Calculated properties

## HfZrO4 in P21, Pt on Hf's site, an ordered alloy
r²SCAN results
remark: the spin is unsure
m_loc(Pt), q = +2, PAW-sphere projection: 0.59 μB
m_loc(Pt), q = -1, PAW-sphere projection: 0.62 μB